Simulation summary

Within r2SCAN+rVV10, YAgMgTe3 [P21/m] is found to have a hole effective mass along the b axis of 0.20 m_e, a hole mass 2° off the a-axis of 1.1 m_e and a hole mass 2° off the ab-plane normal of 2.0 m_e.